DFT results

We ran HISS+SOC on a two-dimensional (2D) nanosheet of β-copper(I) iodide (P-3m1, trigonal) (2 layers) and found that its calculated band gap is 3.35 eV. Experimentally, bulk CuI (F-43m) has a band gap of 2.95 eV (298 K).

We ran HISS on Br6 Cd1 Cs1 Sc1 (P312, trigonal) and found that its calculated band gap is 4.92 eV.

When Hf2 Zr7 (10-10) (P-62m, hexagonal) (14.9 Å film) is calculated with hybrid DFT (HSE06), the calculated band gap is 0.00 eV.

We ran rVV10 on a two-dimensional (2D) nanosheet of Ta2 Te3 (P2_1/m, monoclinic) (1 layer) and found that its calculated band gap is 0.00 eV.

We ran GW (G₀W₀@r²SCAN) on a two-dimensional (2D) nanosheet of ordered MoSe1.75S0.25 (R3m, rhombohedral) (2 layers) and found that its calculated band gap is 1.88 eV.

We ran DFT (LDA) on C1 N2 Zr6 (10-10) (P-31m, trigonal) (19.6 Å film) and found that its calculated band gap is 0.00 eV.

When Al1 In4 P4 Sb1 (010) (Imm2, orthorhombic) (8.4 Å film) is calculated with DFT-PBEsol, the calculated band gap is 0.57 eV.

We ran DFT (r2SCAN) on LaSb2 (P21/c) and found that its calculated band gap is 0.00 eV. When LaSb2 (Cmce) is measured, the band gap is 0 eV (a metal, no gap).

When SrCaIrGaO6 (Cm) is calculated with DFT-PBEsol, the calculated band gap is 0.00 eV.

We ran HSE12s on the (10-10) surface of ZrCu2Sn (P63/mmc) (11.1 Å film) and found that its calculated band gap is 0.00 eV.

We ran DFT (r2SCAN) on Ag1 Cu1 Zn2 (11-20) (R-3m, rhombohedral) (4.1 Å film) and found that its calculated band gap is 0.00 eV.

We ran DFT-PBEsol on CoPdPt2Se6 (R-3) and found that its calculated band gap is 0.00 eV.

We ran hybrid DFT (HSE06) on the (11-20) surface of HfTi2MoN4 (P-3m1) (7.3 Å film) and found that its calculated band gap is 0.00 eV.

When ordered BaMg0.75Cd0.25 (Im-3m, cubic) is calculated with BEEF-vdW, the calculated band gap is 0.00 eV.

When Hf1 Se1 Te1 (100) (F-43m, cubic) (9.7 Å film) is calculated with hybrid DFT (HSE06), the calculated band gap is 0.43 eV.

When marcasite-type osmium ditelluride (010) (6.4 Å film) is calculated with N12 (remark: doubtful: the gap is so narrow that the bands may be crossed or inverted), the calculated band gap is 0.11 eV.